Computed values

## Ga<sub>3</sub>Zr<sub>4</sub>Ge(001) (Pmm2)
RPBE results
adsorption energy of atomic hydrogen at the GGA-RPBE level: -0.341 eV